formula	symmetry	case	method	on-site force constant of Cr (softest direction) [eV/Å²]	on-site force constant of Cr (intermediate direction) [eV/Å²]	on-site force constant of Cr (stiffest direction) [eV/Å²]
wurtzite ZnO	P63mc	Cr on Zn's site, charge +2, 2 unpaired electrons	DFT-HSE06	27.9	30.4	30.4